MgZn2O3 (space group P3m1), Au substituting for Mg (site 1 of 2), 1 in 6 / PET-OMat-S (machine-learned potential) / ΔE_sub 6.94 eV
tetragonal Cu2ZnGeTe4 (space group I-42m, tetragonal), nickel substitutional on copper, 1 in every 8 substituted / LDA (remark: doubtful: it includes the strain energy of another functional's geometry) / ΔE_sub 0.43 eV
1T-tin diselenide (space group P-3m1, trigonal), arsenic substitutional on selenium, 1 in every 18 substituted / LDA (remark: doubtful: it includes the strain energy of another functional's geometry) / ΔE_sub 1.35 eV
monoclinic Ga6As5Bi (space group Cm, monoclinic), silicon substitutional on gallium (site 2 of 6), 1 in every 18 substituted / vdW-DF (remark: doubtful: it includes the strain energy of another functional's geometry) / ΔE_sub 1.01 eV
monoclinic TiAl3 (titanium trialuminide) (space group C2/m, monoclinic), tantalum substitutional on titanium, 1 in every 8 substituted / PBEsol (remark: doubtful: it includes the strain energy of another functional's geometry) / ΔE_sub 0.68 eV
orthorhombic CoNi3Si8 (space group Pmmm, orthorhombic), zinc substitutional on nickel (site 2 of 2), 1 in every 6 substituted / LDA / ΔE_sub 3.33 eV
trigonal ordered Hf0.75Zr0.25S2 (space group P-3m1, trigonal), yttrium substitutional on hafnium (site 1 of 2), 1 in every 9 substituted / r2SCAN+rVV10 / ΔE_sub 0.62 eV
hexagonal LiO (space group P63/mmc), S substituting for O, 1 in 16 / SevenNet-l3i5 (machine-learned potential) / ΔE_sub 1.43 eV
orthorhombic NbWAl6 (space group Cmmm, orthorhombic), tin substitutional on aluminum (site 1 of 3), 1 in every 24 substituted / rev-vdW-DF2 (remark: doubtful: it includes the strain energy of another functional's geometry) / ΔE_sub 2.15 eV
beta-divanadium hydride (space group C2/m, monoclinic), bismuth substitutional on vanadium, 1 in every 24 substituted / BLYP (remark: doubtful: it includes the strain energy of another functional's geometry) / ΔE_sub 1.31 eV
anti-NiAs-type niobium nitride, bismuth substitutional on niobium, 1 in every 18 substituted / PBE / ΔE_sub 6.35 eV
MgCdSSe (space group P3m1), In substituting for Cd, 1 in 9 / PBEsol / ΔE_sub 0.93 eV
orthorhombic ordered LiCl0.75Br0.25 (space group Cmmm, orthorhombic), sulfur substitutional on chlorine (site 2 of 2), 1 in every 12 substituted / RPBE (remark: doubtful: it includes the strain energy of another functional's geometry) / ΔE_sub 3.22 eV
cubic Zn (zinc) (space group Fm-3m, cubic), bismuth substitutional, 1 in every 27 substituted / PBEsol / ΔE_sub 1.25 eV
delta-gallium oxide, hydrogen substitutional on oxygen, 1 in every 24 substituted / r2SCAN / ΔE_sub 5.70 eV
triclinic SiO2 (silica) (space group P1, triclinic), aluminum substitutional on silicon (site 3 of 4), 1 in every 8 substituted / PBE / ΔE_sub 2.35 eV
hexagonal ordered In0.5Al0.5O (space group P63/mmc, hexagonal), lead substitutional on indium, 1 in every 8 substituted / SevenNet-l3i5 (machine-learned potential) / ΔE_sub 0.62 eV
Mo3CrS4Se4 (space group P3m1), Sb substituting for Mo (next to 6 S), 1 in 9 / PET-OMat-S (machine-learned potential) (remark: doubtful: it includes the strain energy of another functional's geometry) / ΔE_sub 4.98 eV
orthorhombic ordered Ge0.5Si0.5O2 (space group Cmmm, orthorhombic), aluminum substitutional on silicon, 1 in every 8 substituted / r2SCAN / ΔE_sub 0.89 eV
hexagonal KMo2AgC2 (space group P-6m2, hexagonal), copper substitutional on silver, 1 in every 4 substituted / MACE-MPA-0 (machine-learned potential) / ΔE_sub 0.32 eV
monoclinic AlBP2 (space group C2/m, monoclinic), sulfur substitutional on phosphorus (next to 1 Al, 2 B and 1 P), 1 in every 24 substituted / LDA (remark: doubtful: it includes the strain energy of another functional's geometry) / ΔE_sub 0.66 eV
SnMgO2 (space group P21/m), Sb substituting for Sn, 1 in 8 / PBE+D3 (remark: doubtful: it includes the strain energy of another functional's geometry) / ΔE_sub 1.37 eV
chalcopyrite copper gallium sulfide, mercury substitutional on copper, 1 in every 8 substituted / PBE+D3 (remark: doubtful: it includes the strain energy of another functional's geometry) / ΔE_sub 1.98 eV
orthorhombic AuSn (space group Cmcm, orthorhombic), aluminum substitutional on tin, -1.5% (11-20) epitaxial strain, dopant fraction 1/16 / PBEsol / ΔE_sub -0.13 eV
monoclinic ordered Ge2.5Si2.5C (space group Pm, monoclinic), antimony substitutional on germanium (site 2 of 5), 1 in every 20 substituted / PBEsol+D3(BJ) (remark: doubtful: it includes the strain energy of another functional's geometry) / ΔE_sub 1.31 eV
monoclinic ordered ZnS0.8Te0.2 (space group Cm, monoclinic), selenium substitutional on sulfur (site 2 of 4), 1 in every 12 substituted / PBEsol / ΔE_sub 0.26 eV
PbSiGe2 (space group R3m), Sb substituting for Ge (next to 1 Pb and 3 Si), 1 in 14 / r2SCAN+SOC (remark: doubtful: it includes the strain energy of another functional's geometry) / ΔE_sub 0.39 eV
hexagonal ordered Ge1.5Si1.5N4 (space group P-6, hexagonal), indium substitutional on germanium, 1 in every 6 substituted / PBEsol / ΔE_sub 3.09 eV
tetragonal Ba2CuHgS4 (space group P4/mmm, tetragonal), arsenic substitutional on sulfur (5-fold site), 1 in every 16 substituted / MACE-MPA-0 (machine-learned potential) / ΔE_sub 1.74 eV
ordered Bi2S1.5Te1.5, arsenic substitutional on sulfur (3-fold site) in a sheet, 1 in every 6 substituted / SevenNet-0 (machine-learned potential) / ΔE_sub 0.83 eV
orthorhombic MnFe2NiB2 (space group Fmm2, orthorhombic), cobalt substitutional on manganese, 1 in every 6 substituted / SevenNet-0 (machine-learned potential) / ΔE_sub -0.20 eV
monoclinic Si2GeN4 (space group P21/m, monoclinic), oxygen substitutional on nitrogen (site 2 of 4), 1 in every 16 substituted / PBE+D3 (remark: doubtful: it includes the strain energy of another functional's geometry) / ΔE_sub -0.08 eV